Calculated properties

Q: What does hybrid DFT (HSE06) give for K3CaCe2O6 in C2/m?
A: The largest absolute integrated magnetization in any Ce atomic sphere is 0.85 Bohr magnetons.

Task: estimate the hybrid DFT (HSE06) result for the cadmium manganese niobium oxide Cd₂MnNbO₆ in C2/m, no. 12.
Answer: largest absolute integrated magnetization in any Mn atomic sphere 3.33 Bohr magnetons

Q: What does hybrid DFT (HSE06) give for ZrGeMoO6 in P42nm?
A: The largest absolute integrated magnetization in any Mo atomic sphere is 1.08 Bohr magnetons.

Q: What does hybrid DFT (HSE06) give for CeLaO₂Os₂P₂ in P4mm, no. 99?
A: The largest absolute integrated magnetization in any Ce atomic sphere is 0.90 Bohr magnetons.

Q: What does hybrid DFT (HSE06) give for the lithium iron titanium oxide Li₂FeTiO₄ in Cc, no. 9?
A: The largest absolute integrated magnetization in any Fe atomic sphere is 3.43 Bohr magnetons.

Task: estimate the hybrid DFT (HSE06) result for the sodium thallium molybdenum fluoride NaTl₂MoF₆ in Fm-3m, no. 225.
Answer: largest absolute integrated magnetization in any Mo atomic sphere 1.73 Bohr magnetons

Task: estimate the hybrid DFT (HSE06) result for CaCrO₅P in C2/c, no. 15.
Answer: largest absolute integrated magnetization in any Cr atomic sphere 2.30 Bohr magnetons

Q: What does hybrid DFT (HSE06) give for C₈H₉CuN₅O₃S in P-1, no. 2?
A: The largest absolute integrated magnetization in any Cu atomic sphere is 0.65 Bohr magnetons.

Task: estimate the hybrid DFT (HSE06) result for F₄Mn₃O₂ in P2₁/c, no. 14.
Answer: largest absolute integrated magnetization in any Mn atomic sphere 4.09 Bohr magnetons

Q: What does hybrid DFT (HSE06) give for NaO₄ in P4/mbm, no. 127?
A: The largest absolute integrated magnetization in any O atomic sphere is 0.46 Bohr magnetons.

Task: estimate the hybrid DFT (HSE06) result for Ba2CuFe2F14 in C2/c.
Answer: largest absolute integrated magnetization in any Fe atomic sphere 3.66 Bohr magnetons, largest absolute integrated magnetization in any Cu atomic sphere 1.24 Bohr magnetons and largest absolute integrated magnetization in any F atomic sphere 0.14 Bohr magnetons

Task: estimate the hybrid DFT (HSE06) result for the rubidium mercury iron bromide Rb₂HgFeBr₆ in C2/m, no. 12.
Answer: largest absolute integrated magnetization in any Fe atomic sphere 3.61 Bohr magnetons